[r2SCAN+rVV10] Ge(001) surface with a 2×1 surface unit cell and H termination, neutral Bi atom on Ge's site, 1.28 nm² surface cell: ⟨d(Bi–host)⟩, top layer, site's H removed = 2.76 Å